single Cs atom on freestanding monolayer 1H-MoS2 with one Mo and its six coordinating S atoms removed, as adsorbed by r²SCAN+rVV10 => Bader charge of Cs 0.86 e, atomic moment of cesium by Hirshfeld analysis 0.03 μB, net magnetic moment (spin) 5 μB, nearest-neighbor Cs–S distance 3.62 angstrom, nearest-neighbor Cs–Mo distance 4.32 angstrom